Sn2Pd3Ca2 in No. 160 | r2SCAN+D3(BJ) | formation energy: -0.74 eV/atom
MoV3N4 in No. 187 | r2SCAN | resistivity from phonons at 300 K (in the basal plane): 11.97 μΩ cm | resistivity from phonons at 300 K (along c): 8.744 μΩ cm | electron-phonon coupling constant λ: 0.133 | electrons' mean free path at 300 K: 16.70 nm
CaSiSeO6 in No. 149 | SevenNet-0 (machine-learned potential) | elastic constant C44: 44.77 GPa | Poisson's ratio (Hill average): 0.275 | longitudinal speed of sound in a polycrystal: 7.281 km/s | transverse speed of sound in a polycrystal: 4.057 km/s | elastic Debye temperature: 598.2 K
Ga3Al3TeSe2S3 in P31m, -2% biaxial strain in the (0001) plane | HSE06+D3(BJ) | lowest optical phonon at the zone centre (negative if imaginary): 63.46 cm⁻¹
CdTa2O6 in Imm2 | PBEsol | static dielectric constant: 106.9
Tl3BiSe3 in R3m | PBEsol (remark: doubtful) | static dielectric constant: 30.8
RuW5 in No. 65 | PBEsol | density of states within about 0.2 eV of the Fermi level: 0.870 states/eV per atom | shear modulus (Hill average): 130.8 GPa | Young's modulus (Hill average): 345.2 GPa | Drude plasma energy (mean over directions): 6.835 eV | resistivity times mean free path, ρλ (mean over directions): 6.441 10⁻¹⁶ Ω m² | Poisson's ratio (Hill average): 0.319
Bi3InS6 in R3m | r2SCAN+D3(BJ) | formation energy: -0.57 eV/atom
Y2Sc2CSn2 in No. 139 | PBEsol | volume: 22.3 Å³/atom
PdGeF6 in No. 166 | MS0 (remark: doubtful: it relaxed to a cell whose proportions differ from the given one's by over 8%) | formation energy: -1.50 eV/atom
Bi2O2Te in No. 139, biaxially strained by -0.8% in the (110) plane | MACE-MPA-0 (machine-learned potential) (remark: without LO-TO splitting) | highest zone-center phonon: 409 cm-1
Sn2Sr3BaTe6 in No. 8 | r2SCAN | bulk modulus: 34 GPa
In2CuPSe2 in No. 119, under 2 GPa pressure | PET-OMAD-S (machine-learned potential) (remark: without LO-TO splitting) | highest zone-center phonon: 321 cm-1
VSc3P4 in No. 156 | PET-OMat-S (machine-learned potential) | formation energy: -1.21 eV/atom
BeBa2N2 in No. 139 | DD-RSH-CAM | computed band gap: 2.14 eV
GaBNP in P3m1 | PBEsol | electron effective mass: 0.24 m_e